Calculated properties

orthorhombic TaNb₂CN₂ [No. 44], with +1.5% equibiaxial strain parallel to (001) in the ordered crystal's frame by r2SCAN => density of states within about 0.4 eV of the Fermi level 0.315 states/eV per atom
orthorhombic WMoO₆ [No. 26], sheet, 2-layer stack by PBE => computed smallest direct gap 1.429 eV